DFT results

harmonic transition-state theory on RPBE//rev-vdW-DF2 run on reaction Ru(PhEt)(chd)* → Ru(cyclo[C(CHCH3)CHCHCHCHCH])(chd)* + H* on Ru(0001) precovered with 5.0 H per nm², 1.59 nm² cell, PhEt: ethylbenzene, chd: 1,3-cyclohexadiene (remark: the search may have missed a lower arrangement of the layer; may be too fast, as any rise to the separated fragments isn't counted; the reactant is unbound in this method, so this means little) finished: log10(k1/s⁻¹), forward step, T = 200 °C = 9.0, log10(k1/s⁻¹), forward step, T = 300 °C = 9.8, log10(k1/s⁻¹), forward step, T = 400 °C = 10.3
harmonic transition-state theory on r²SCAN+rVV10//rev-vdW-DF2 run on CHC* + O* → C2* + OH* on Mo(110) (remark: the same calculation in rev-vdW-DF2 missed its lab check on barriers) finished: log10 of the forward rate constant in s⁻¹ at 200 °C, per site at unit coverages = -4.4, log10 of the forward rate constant in s⁻¹ at 300 °C, per site at unit coverages = -1.3, log10 of the forward rate constant in s⁻¹ at 400 °C, per site at unit coverages = 0.8, log10(k_rev/s⁻¹) at 300 °C, per site at unit coverages = 7.0